DFT results

1. reaction Ti(N(CH3)2)2* → Ti(N(CH3)2)* + N(CH3)2* on Si/Ti-terminated C54-TiSi2(131) (axes a < b < c): rev-vdW-DF2 (remark: this method missed its lab check) activation energy from the adsorbed reactant 1.71 eV
2. dissociation of adsorbed MoF2 into adsorbed MoF and F on Mo(321): rev-vdW-DF2 (remark: this method missed its lab check) activation energy from the adsorbed reactant 0.02 eV
3. the reaction SiClF3* → SiClF2* + F* on Si-terminated TaSi2(10-12): rev-vdW-DF2 (remark: this method missed its lab check; the saddle is mainly another motion than the bond's breaking) activation energy from the adsorbed reactant 0.62 eV, ETS relative to the gas-phase reactant 0.35 eV
4. the reaction Ti(NH)F* → Ti(NH)* + F* on N/Ti-terminated TiN(100): RPBE//rev-vdW-DF2 activation energy from the adsorbed reactant 2.05 eV
5. loss of one H atom from adsorbed H2O to the Ru(0001) surface, leaving OH* and H*, at an oxygen precoverage of 11.8 atoms per nm², A = 1.02 nm²: RPBE//rev-vdW-DF2 (remark: the layer rearranges into a higher form than its reference, and a lower one may exist) activation energy from the adsorbed reactant 1.58 eV
6. dissociation of adsorbed WOI3 into WOI2* and I* on Si-terminated t-WSi2(112) (tetragonal): RPBE//rev-vdW-DF2 (remark: the surface itself rearranges; the top lies below the separated reactants or products) activation energy from the adsorbed reactant -0.02 eV
7. the reaction EtCpH* → (EtCp)* + H* on Co/Si-terminated CoSi2(110), EtCpH: 1-ethylcyclopentadiene: r2SCAN+rVV10//rev-vdW-DF2 (remark: the same calculation in rev-vdW-DF2 missed its lab check) activation energy from the adsorbed reactant 0.79 eV, ETS relative to the gas-phase reactant -1.14 eV
8. dissociation of adsorbed RhI3 into adsorbed RhI2 and I on Rh(111): optB88-vdW//rev-vdW-DF2 (remark: the same calculation in rev-vdW-DF2 missed its lab check) activation energy from the adsorbed reactant 0.16 eV, ETS relative to the gas-phase reactant -6.20 eV
9. elementary step cyclo[C(CH2CH3)(SiI3)CHCHCHCH]* → C5H4Et* + SiI3* on the NiSi(111) surface terminated by both nickel and silicon: RPBE//rev-vdW-DF2 (remark: the saddle is mainly another motion than the bond's breaking; further bonds break past the saddle) activation energy from the adsorbed reactant 0.94 eV, ETS relative to the gas-phase reactant 0.82 eV
10. SiHCH3(ads) → CH3(ads) + SiH(ads) on IrSi(011) with Si termination, axes b < a < c: rev-vdW-DF2 (remark: this method missed its lab check) activation energy from the adsorbed reactant 0.85 eV
11. CHNH(a) → CH(a) + NH(a), Al3Sc(111), Al/Sc termination: RPBE//rev-vdW-DF2 activation energy from the adsorbed reactant 0.82 eV
12. cyclo[C(CH)CHCHCHCH]* → cyclo[C(C)CHCHCHCH]* + H* on Ir(211): RPBE//rev-vdW-DF2 activation energy from the adsorbed reactant 0.35 eV
13. SiCl3N(CH3)2_ad → SiCl2N(CH3)2_ad + Cl_ad on PtSi (011) (Si-terminated, axes b < a < c): optB88-vdW//rev-vdW-DF2 (remark: the same calculation in rev-vdW-DF2 missed its lab check) activation energy from the adsorbed reactant 0.64 eV, ETS relative to the gas-phase reactant -0.36 eV
14. the reaction BN* → B* + N* on Si-terminated tetragonal MoSi2(112): rev-vdW-DF2 (remark: this method missed its lab check; the surface itself rearranges) activation energy from the adsorbed reactant 1.34 eV
15. the reaction MoO(OH)N* → MoON* + OH* on Mo/N-terminated β-Mo2N(001): RPBE//rev-vdW-DF2 activation energy from the adsorbed reactant 1.34 eV
16. the reaction CCHCHCHC* → CCHCHCC* + H* on Cu(111): rev-vdW-DF2 (remark: this method missed its lab check; a much lower path may exist) activation energy from the adsorbed reactant 1.77 eV